First-principles data

orthorhombic hafnium oxide HfO₂ (Pca2₁, orthorhombic), (100) cleavage, polar orthorhombic structure, axes b < c < a, cut between atomic planes 0.17 Å apart, with O outermost on both sides / r2SCAN (remark: on a k-mesh that may miss the band edges) / calculated E_g (rigid opening δ = 0.15 Å): 4.86 eV / calculated E_g (rigid opening δ = 0.3 Å): 4.50 eV / calculated E_g (rigid opening δ = 0.45 Å): 4.22 eV / calculated E_g (rigid opening δ = 0.49 Å): 4.17 eV / calculated E_g (rigid opening δ = 0.6 Å): 4.04 eV / calculated E_g (rigid opening δ = 0.8 Å): 3.93 eV
trigonal Ni₂Al₃ intermetallic (P3̄m1, trigonal), freestanding [0001]-oriented nanowire, 0.59 nm in diameter,, 10 atoms per repeat, as Al6Ni4 / PBEsol on rescaled r2SCAN geometries / calculated band gap: 0.09 eV
Ge (Fd3̄m, cubic), periodically ordered alloy containing 1 As_Ge per 16 Ge lattice sites, neutral Ge15As cell of symmetry F-43m, in shear on (111) along [11-2], other stresses relaxed / HSE06 on r2SCAN geometries (remark: on a coarse k-mesh that may miss the band edges) / E_g at the highest stress reached in r2SCAN (highest filled to lowest empty state, 0 if the impurity supplies carriers): 0.00 eV
hexagonal zinc oxide ZnO (P6₃mc, hexagonal), (0001) cleavage, wurtzite structure, cut between atomic planes 1.98 Å apart, with Zn outermost on one side and O on the other / r2SCAN (remark: on a k-mesh that may miss the band edges) / calculated E_g (rigid opening δ = 1.4 Å): 0.00 eV / calculated E_g (rigid opening δ = 1.9 Å): 0.00 eV / calculated E_g (rigid opening δ = 2.6 Å): 0.00 eV / calculated E_g (rigid opening δ = 3.6 Å): 0.00 eV
cubic indium arsenide InAs (F4̄3m, cubic), in tension along [210], other stresses relaxed / HSE06 on r2SCAN geometries (remark: on a coarse k-mesh that may miss the band edges) / band-gap energy at the highest point of the r2SCAN stress–strain curve: 0.00 eV
AlAs (F-43m), in compression along [111], other stresses relaxed / r2SCAN (remark: past the first instability in r2SCAN; on a coarse k-mesh that may miss the band edges) / band-gap energy at the highest point of the r2SCAN stress–strain curve: 0.00 eV
tetragonal barium titanium oxide BaTiO₃ (P4mm, tetragonal), (001) cleavage, tetragonal perovskite structure, cut between atomic planes 1.97 Å apart, with O outermost on one side and Ba on the other / r2SCAN (remark: in r2SCAN the structure is unstable, or nearly so, even before it's strained; on a k-mesh that may miss the band edges) / calculated E_g (rigid opening δ = 0.15 Å): 2.03 eV / calculated E_g (rigid opening δ = 0.3 Å): 1.81 eV / calculated E_g (rigid opening δ = 0.45 Å): 1.58 eV / calculated E_g (rigid opening δ = 0.6 Å): 1.35 eV / calculated E_g (rigid opening δ = 0.8 Å): 1.03 eV / calculated E_g (rigid opening δ = 1.05 Å): 0.62 eV
AlN (P63mc), ordered alloy with B on 1 of 2 Al sites, wurtzite structure, neutral AlBN2 cell of symmetry Cm, B fills whole (0001) planes, in shear on (10-10) along [-12-10], other stresses relaxed / HSE06 on r2SCAN geometries (remark: the cell distorts with no load, and only one orientation of that was followed; B has broken a bond, so the cell is no longer wurtzite; on a coarse k-mesh that may miss the band edges) / E_g at the highest stress reached in r2SCAN (highest filled to lowest empty state, 0 if the impurity supplies carriers): 3.18 eV